First-principles data

monoclinic zirconium trisulfide(102) slab [No. 11], S-terminated, with S, Zr, S, S, S and S beneath by r²SCAN+rVV10 => scalar surface stress ½ Tr f (positive if tensile) 0.2 N/m
orthorhombic TiIrP(100) slab [No. 62], Ti-terminated, with Ir beneath by r2SCAN meta-GGA => scalar surface stress ½ Tr f (positive if tensile) -2.0 N/m